crystal & symmetry & case & functional & remark & surface energy γ [J m⁻²] & measured \\
\hline
Cd₂SSe & P3m1, #156 & (112̄0) surface, 6.3 Å thick & LAK & doubtful: it includes the strain energy of another functional's geometry & 0.43 & - \\
NbS₂ (niobium(IV) sulfide) & P4₂/mnm, #136 & (100) surface, 9.0 Å thick & PET-OMAD-S (machine-learned potential) & - & 0.57 & - \\
D0a TaNi₃ & - & (001) surface, 4.5 Å thick & EAM (force field) & - & 2.69 & - \\
HfO2 & P42/nmc & (100) surface, 8.9 Å film & RPBE & doubtful: it includes the strain energy of another functional's geometry & 1.16 & - \\
GeSiO4 & I41md & (110) surface, 8.6 Å film & SCAN & doubtful: it includes the strain energy of another functional's geometry & 1.27 & - \\
epsilon-Ag3Sn & Pmmn & (100) surface, 7.3 Å film & RPBE & doubtful: it includes the strain energy of another functional's geometry & 0.44 & - \\
ReTe₂ (rhenium ditelluride) & Pa3̄, #205 & (001) surface, 6.5 Å thick & MACE-MPA-0 (machine-learned potential) & - & 0.22 & - \\
VSnO4 & Cmmm & (100) surface, 6.5 Å film & DFT-PBEsol & - & 0.79 & - \\
Sc₂Al & P6₃/mmc, #194 & (112̄0) surface, 4.9 Å thick & DFT-PBE & - & 1.21 & - \\
NaLiSiH6 & F-43m & (110) surface, 5.0 Å film & MACE-MPA-0 (machine-learned potential) & - & 0.35 & - \\
AgCu₂Sn & Cmcm, #63 & (001) surface, 11.0 Å thick & DFT (LDA) & doubtful: it includes the strain energy of another functional's geometry & 1.10 & - \\
In₄AlP₃Sb₂ & Cm, #8 & (010) surface, 6.4 Å thick & DFT-PBEsol & - & 0.60 & - \\
Co₆Pd & C2/m, #12 & (100) surface, 4.2 Å thick & DFT-PBE & - & 2.13 & - \\
β-cobalt metal & - & (111) surface, 6.0 Å thick & DFT-PBEsol & - & 2.52 & Co (Fm-3m): mean surface energy = 1.95 J/m² (solid-vapour, near melting point) \\
hcp nickel & P6₃/mmc, #194 & (0001) surface, 11.9 Å thick & DFT (LDA) & - & 2.41 & Ni (Fm-3m): mean surface energy = 2.28 J/m² (crystal-vapor) \\
face-centered tetragonal indium metal & - & (001) surface, 9.1 Å thick & PW91 & doubtful: it includes the strain energy of another functional's geometry & 0.40 & In (I4/mmm): mean surface energy = 0.63 J/m² (generally measured just below the melting point) \\